Formula  Space group  System  Method  Remark  Surface energy [J/m²]  observed
ordered In$_{0.5}$Ga$_{0.5}$S(010) slab  No. 15  t$_{film}$ = 11.9 Å  HISS  doubtful: it includes the strain energy of another functional's geometry  0.3  -
Al$_{5}$Ni$_{2}$PtCo$_{2}$(101) slab  No. 123  t$_{film}$ = 11.1 Å  DFT (PBEsol)  -  2.5  -
GaPdSrBa(11-20) slab  No. 160  t$_{film}$ = 6.7 Å  HSE06 hybrid DFT  doubtful: it includes the strain energy of another functional's geometry  0.5  -
zinc germanium nitride(11-20) slab  No. 160  t$_{film}$ = 6.4 Å  PET-MAD-S 1.6 (machine-learned potential)  -  1.4  -
AlAg$_{6}$(001) slab  No. 12  t$_{film}$ = 12.6 Å  r2SCAN+D3(BJ)-ATM  -  1.3  -
InGa3PAs3  P1  (010) surface, 8.1 Å film  DFT-LDA  doubtful: it includes the strain energy of another functional's geometry  0.7  -
Ba2MgS2I2  I4/mmm  (100) surface, 7.4 Å film  r2SCAN+rVV10+SOC  doubtful: it includes the strain energy of another functional's geometry  0.6  -
AgScTe$_{2}$(101) slab  No. 113  t$_{film}$ = 15.1 Å  r2SCAN+SOC  doubtful: it includes the strain energy of another functional's geometry  0.5  -
PbZnF$_{6}$(10-10) slab  No. 148  t$_{film}$ = 7.6 Å  HSE06 hybrid DFT  -  0.6  -
NiCoFe$_{3}$Mn(110) slab  No. 99  t$_{film}$ = 3.5 Å  r2SCAN meta-GGA  doubtful: it includes the strain energy of another functional's geometry  1.8  -
CdSnS2  P63mc  (11-20) surface, 6.0 Å film  r2SCAN+SOC  doubtful: it includes the strain energy of another functional's geometry  0.3  -
Rh$_{3}$Ir(110) slab  No. 47  t$_{film}$ = 6.6 Å  SOGGA  doubtful: it includes the strain energy of another functional's geometry  2.6  -
Ni7In3  C2/m  (100) surface, 13.0 Å film  HSE06 hybrid DFT  doubtful: it includes the strain energy of another functional's geometry  1.5  -
LiUN2  I41/amd  (001) surface, 11.0 Å film  HSE06 hybrid DFT  doubtful: it includes the strain energy of another functional's geometry  0.8  -
polar orthorhombic zirconia(110) slab  -  t$_{film}$ = 3.6 Å  r2SCAN+D3(BJ)-ATM  -  1.4  ZrO2 (amorphous): mean surface energy 0.7 J/m² (surface enthalpy, derived from experimental data)
Tl2HgBr4  C2/m  (001) surface, 22.2 Å film  BEEF-vdW  doubtful: it includes the strain energy of another functional's geometry  0.1  -
PtFe$_{3}$(0001) slab  No. 194  t$_{film}$ = 6.4 Å  r2SCAN meta-GGA  -  2.0  -
GaNb$_{2}$N(10-10) slab  No. 194  t$_{film}$ = 10.8 Å  DFT (PBEsol)  -  2.6  -
CuNiRhTa(100) slab  No. 119  t$_{film}$ = 3.8 Å  WC  doubtful: it includes the strain energy of another functional's geometry  2.9  -
TaMg$_{2}$N$_{3}$(110) slab  No. 15  t$_{film}$ = 14.9 Å  r2SCAN+SOC  doubtful: it includes the strain energy of another functional's geometry  1.6  -
SrGaSi  P-6m2  (11-20) surface, 4.2 Å film  PET-OMAD-S (machine-learned potential)  -  0.9  -
ordered Mg$_{0.5}$Zn$_{0.5}$Te(010) slab  No. 33  t$_{film}$ = 13.3 Å  PET-OMat-S+D3(BJ) (machine-learned potential)  -  0.4  -
YZr5In6  Immm  (001) surface, 6.7 Å film  r2SCAN+D3(BJ)-ATM  doubtful: it includes the strain energy of another functional's geometry  1.6  -
CuLi$_{5}$O$_{4}$(100) slab  No. 12  t$_{film}$ = 6.7 Å  SevenNet-0 (machine-learned potential)  -  1.3  -
Al$_{3}$Ni$_{2}$Pd(110) slab  No. 123  t$_{film}$ = 8.2 Å  HSE06 hybrid DFT  doubtful: it includes the strain energy of another functional's geometry  1.6  -
β-silver gallium oxide(100) slab  -  t$_{film}$ = 10.9 Å  r2SCAN+rVV10  doubtful: it includes the strain energy of another functional's geometry  1.2  -
ordered In$_{0.4}$Al$_{0.6}$As(010) slab  No. 8  t$_{film}$ = 4.1 Å  mBEEF  doubtful: it includes the strain energy of another functional's geometry  0.5  -
SnCu$_{2}$Sr(11-20) slab  No. 166  t$_{film}$ = 6.7 Å  PET-MAD-S 1.6 (machine-learned potential)  -  1.0  -
AlTa$_{2}$C MAX phase(11-20) slab  -  t$_{film}$ = 7.7 Å  HSE06 hybrid DFT  doubtful: it includes the strain energy of another functional's geometry  3.1  -
ordered Na$_{0.5}$Li$_{0.5}$NbSe$_{2}$(10-10) slab  No. 164  t$_{film}$ = 9.1 Å  r2SCAN meta-GGA  -  1.1  -
ZnCuTi$_{4}$(110) slab  No. 123  t$_{film}$ = 6.2 Å  MACE-MPA-0 (machine-learned potential)  -  1.7  -
NbRh3  Pm-3m  (111) surface, 4.4 Å film  DFT-LDA  doubtful: it includes the strain energy of another functional's geometry  2.7  -